First-principles data

r²SCAN+SOC run on IrPt7 [Fm-3m] finished: electronic DOS in a window of about ±0.2 eV centered on the Fermi energy = 1.444 states/eV per atom
TM run on Ba2MnZn2As2O2 [I4/mmm], -0.5% biaxial strain in the (001) plane finished: electronic DOS in a window of about ±0.2 eV centered on the Fermi energy = 0.218 states/eV per atom, spin polarization around the Fermi energy = -58.46 %, maximum local spin moment = 4.251 Bohr magnetons
HSE06 run on NiIrZrSi2 [#119], in the ZrCoNiSi2 lattice finished: electronic DOS in a window of about ±0.2 eV centered on the Fermi energy = 0.398 states/eV per atom
OFR2 run on SnZrY [#129], in the YZrBi lattice finished: electronic DOS in a window of about ±0.2 eV centered on the Fermi energy = 0.756 states/eV per atom
LDA+SOC run on ZnCuBa2Ge2 [#187], in the Ba2CuZnSn2 lattice finished: electronic DOS in a window of about ±0.2 eV centered on the Fermi energy = 0.696 states/eV per atom
r2SCAN run on RhMgSi [#189], in the MgRhGa lattice finished: electronic DOS in a window of about ±0.2 eV centered on the Fermi energy = 0.388 states/eV per atom
PBEsol run on HfTi3C3N [#38] finished: electronic DOS in a window of about ±0.2 eV centered on the Fermi energy = 0.231 states/eV per atom, isotropic shear modulus μ (Hill approximation) = 202.9 GPa, isotropic Young's modulus in the Voigt–Reuss–Hill (VRH) scheme = 485.7 GPa, Poisson's ratio from the Hill-averaged bulk and shear moduli = 0.197, longitudinal sound velocity vl (polycrystalline) = 8.490 km/s, S-wave velocity of the polycrystalline material = 5.216 km/s
PBEsol run on InBaGe [#156] finished: electronic DOS in a window of about ±0.2 eV centered on the Fermi energy = 0.479 states/eV per atom, Fermi-surface average of vF = 5.239 10⁵ m/s, orientationally averaged unscreened plasma frequency = 3.393 eV, in-plane Drude plasma frequency = 3.438 eV, ωp ∥ c = 3.300 eV, direction-averaged ρλ = 23.72 10⁻¹⁶ Ω m²
TPSS run on CaF2-type Ga2Pt, +2% [001] uniaxial strain finished: electronic DOS in a window of about ±0.2 eV centered on the Fermi energy = 0.387 states/eV per atom, Fermi-surface average of vF = 10.39 10⁵ m/s, strain energy per atom = 0.734 meV per atom, uniaxial stress (+ tensile, − compressive) = 0.635 GPa
HSE06+D3(BJ) run on NbTiSe4 [#164] finished: electronic DOS in a window of about ±0.2 eV centered on the Fermi energy = 0.378 states/eV per atom, isotropic shear modulus μ (Hill approximation) = 40.98 GPa, isotropic Young's modulus in the Voigt–Reuss–Hill (VRH) scheme = 97.81 GPa, elastic constant C11 = 148.3 GPa, elastic constant C12 = 33.47 GPa, elastic constant C13 = 16.97 GPa
r2SCAN run on ordered BaPdSi0.5Ge2.5 [#38] finished: electronic DOS in a window of about ±0.2 eV centered on the Fermi energy = 0.354 states/eV per atom
AM05 run on IrCs2ClBr5 [#107] finished: electronic DOS in a window of about ±0.2 eV centered on the Fermi energy = 0.802 states/eV per atom, spin polarization around the Fermi energy = -66.94 %, maximum local spin moment = 0.615 Bohr magnetons
HISS+SOC run on NiCuBa2Ge6 [#38] finished: electronic DOS in a window of about ±0.2 eV centered on the Fermi energy = 0.261 states/eV per atom
PBEsol run on PdHf2Si2 [#71] finished: electronic DOS in a window of about ±0.2 eV centered on the Fermi energy = 0.537 states/eV per atom, isotropic shear modulus μ (Hill approximation) = 100.6 GPa, isotropic Young's modulus in the Voigt–Reuss–Hill (VRH) scheme = 252.8 GPa, Poisson's ratio from the Hill-averaged bulk and shear moduli = 0.256, longitudinal sound velocity vl (polycrystalline) = 5.374 km/s, S-wave velocity of the polycrystalline material = 3.076 km/s
PBEsol+SOC run on Pt2Ta5Ti [#115] finished: electronic DOS in a window of about ±0.2 eV centered on the Fermi energy = 0.743 states/eV per atom
PBEsol+SOC run on SnPt2Co [#123] (remark: not the ground state) finished: electronic DOS in a window of about ±0.2 eV centered on the Fermi energy = 0.803 states/eV per atom, maximum local spin moment = 1.055 Bohr magnetons, magnitude of the largest atomic orbital magnetic moment = 0.085 Bohr magnetons
HISS run on antiperovskite InSc3N [#221], -3% [111] uniaxial strain finished: electronic DOS in a window of about ±0.2 eV centered on the Fermi energy = 0.403 states/eV per atom, strain energy per atom = 12.36 meV per atom, uniaxial stress (+ tensile, − compressive) = -7.633 GPa
HSE06 run on Ta3Sc [#194] finished: electronic DOS in a window of about ±0.2 eV centered on the Fermi energy = 0.753 states/eV per atom
WC run on PdMg5 [P-62m] finished: electronic DOS in a window of about ±0.2 eV centered on the Fermi energy = 0.374 states/eV per atom
r²SCAN+SOC run on ordered Sc2In0.5Al0.5 [#187], [0001], [1-100] shear strain component = +3% finished: electronic DOS in a window of about ±0.2 eV centered on the Fermi energy = 1.258 states/eV per atom, strain energy per atom = 3.098 meV per atom, shear stress = 1.499 GPa
r2SCAN run on SnNi6Ta [#123], ε_biax = +2% in the (110) plane finished: electronic DOS in a window of about ±0.2 eV centered on the Fermi energy = 0.586 states/eV per atom, strain energy per atom = 11.60 meV per atom, mean biaxial stress (tension positive) = 7.267 GPa
HSE06 run on SnGe6C [#156], +2.25% [0001] uniaxial strain finished: electronic DOS in a window of about ±0.2 eV centered on the Fermi energy = 0.138 states/eV per atom
HSE06 run on ZnPtLa [#187] finished: electronic DOS in a window of about ±0.2 eV centered on the Fermi energy = 0.541 states/eV per atom, Fermi-surface average of vF = 5.818 10⁵ m/s, elastic constant C11 = 118.1 GPa, elastic constant C12 = 123.4 GPa, elastic constant C13 = 56.33 GPa, elastic constant C33 = 96.13 GPa
r²SCAN+D3(BJ) run on AgNb5 [#65], +3% uniaxial deformation along [100], cell otherwise fixed finished: electronic DOS in a window of about ±0.2 eV centered on the Fermi energy = 0.920 states/eV per atom, strain energy per atom = 10.81 meV per atom, uniaxial stress (+ tensile, − compressive) = 5.947 GPa
PBEsol run on NiLa2O2 [#139] (remark: doubtful: the cell's symmetry or starting geometry may have kept it from a lower structure) finished: electronic DOS in a window of about ±0.2 eV centered on the Fermi energy = 0.641 states/eV per atom, spin polarization around the Fermi energy = -25.74 %, maximum local spin moment = 0.406 Bohr magnetons
TASK run on SnW2S4Se2 [#156] finished: electronic DOS in a window of about ±0.2 eV centered on the Fermi energy = 0.167 states/eV per atom
HSE06 run on Al3PtCa [#107] finished: electronic DOS in a window of about ±0.2 eV centered on the Fermi energy = 0.351 states/eV per atom, isotropic shear modulus μ (Hill approximation) = 37.07 GPa, isotropic Young's modulus in the Voigt–Reuss–Hill (VRH) scheme = 96.87 GPa, elastic constant C11 = 129.7 GPa, elastic constant C12 = 37.87 GPa, elastic constant C13 = 72.13 GPa
TM run on ScAg2Ga [P4/mmm], on the lattice of ScPd2Ga finished: electronic DOS in a window of about ±0.2 eV centered on the Fermi energy = 0.410 states/eV per atom, Fermi-surface average of vF = 5.516 10⁵ m/s
r²SCAN+SOC run on V3As [#223], in the V3P lattice (remark: doubtful: the average over energy may be far from the value at the Fermi level itself, and can even change the other way) finished: electronic DOS in a window of about ±0.2 eV centered on the Fermi energy = 0.490 states/eV per atom
PBEsol run on HgSn3S4 [#65] finished: electronic DOS in a window of about ±0.2 eV centered on the Fermi energy = 0.205 states/eV per atom
rVV10 run on AgSb [#141] finished: electronic DOS in a window of about ±0.2 eV centered on the Fermi energy = 0.448 states/eV per atom
HSE06 run on RhNb4 [#166] finished: electronic DOS in a window of about ±0.2 eV centered on the Fermi energy = 0.595 states/eV per atom